| compound | method | remark | electron Schottky barrier [eV] | hole Schottky barrier [eV] |
|---|---|---|---|---|
| ZrRh₃ in contact with Ge(100) | r2SCAN with HSE06 band edges | this method failed its lab check | 0.61 | 0.04 |